First-principles data

formula; symmetry; case; theory; mean electron mass [electron masses]
orthorhombic Ag3PSe4; Pmn2_1, no. 31; -0.8% biaxial strain in the (100) plane; GGA-PBEsol; 0.14